Computed values

| crystal | case | theory | remark | energy of the final state relative to the neutral dangling bond alone and HF in the gas [eV] |
|---|---|---|---|---|
| dangling bond of C3≡Si• type near the SiO2/4H-SiC(1-100) interface | 0.2 Å into the 4H-SiC from interface 1, total charge 0, reaction: Si• + HF → Si-F + H | LC-ωPBE | one path at one site in one model; the released atom ends up bonded, not free; the products have a lower arrangement; not checked against measurements | 0.00 |